{"compound": "(10-10)-oriented Al3Sc2Zn surface", "space_group": "P6_3/mmc, hexagonal", "system": "13.8 Å slab", "method": "HSE06", "computed band gap [eV]": 0.0}
{"compound": "Ru6SiV5", "space_group": "Cmmm, orthorhombic", "method": "HSE06", "computed band gap [eV]": 0.0}